{"formula": "HfTl2Cl2Br4", "sg": "C2/m, no. 12", "xc": "GGA-PBEsol", "m_h* (harmonic average over directions) [m_e]": 0.825}
{"formula": "SrCAs2", "sg": "R-3m, no. 166", "xc": "GGA-PBEsol", "m_h* (harmonic average over directions) [m_e]": 0.181, "elastic constant C11 [GPa]": 28.45, "elastic constant C12 [GPa]": 23.83, "elastic constant C13 [GPa]": 22.04, "elastic constant C33 [GPa]": 41.73}
{"formula": "ordered Mg0.5Zn0.5Se", "sg": "R-3m, no. 166", "xc": "r²SCAN", "remark": "doubtful", "m_h* (harmonic average over directions) [m_e]": 0.575}
{"formula": "Ag4Rb2KCsTe4", "sg": "I4mm, no. 107", "xc": "r²SCAN", "remark": "doubtful", "m_h* (harmonic average over directions) [m_e]": 0.471}
{"formula": "Al4NP2As", "sg": "Cm", "xc": "N12", "m_h* (harmonic average over directions) [m_e]": 0.472}
{"formula": "B4N3P", "sg": "Pm, no. 6", "xc": "TASK", "m_h* (harmonic average over directions) [m_e]": 0.270}
{"formula": "Ba8SiGe3O16", "sg": "Pm, no. 6", "xc": "r2SCAN+rVV10", "remark": "doubtful", "m_h* (harmonic average over directions) [m_e]": 3.196}
{"formula": "SnCa2Te3", "sg": "P-3m1, no. 164", "xc": "DFT-LDA", "m_h* (harmonic average over directions) [m_e]": 0.320}
{"formula": "VZrBr6", "sg": "P-31m, no. 162", "xc": "rVV10", "remark": "doubtful", "m_h* (harmonic average over directions) [m_e]": 8.710}
{"formula": "ScKTe2", "sg": "R-3m, no. 166", "xc": "WC+SOC", "m_h* (harmonic average over directions) [m_e]": 0.224}
{"formula": "ordered MgSe0.5S1.5", "sg": "Pm, no. 6", "xc": "r2SCAN+D4", "remark": "doubtful", "m_h* (harmonic average over directions) [m_e]": 0.651}
{"formula": "Sn2GeSi7", "sg": "R3m", "xc": "vdW-DF2", "remark": "doubtful: the gap is so narrow that the bands may be inverted", "m_h* (harmonic average over directions) [m_e]": 0.150}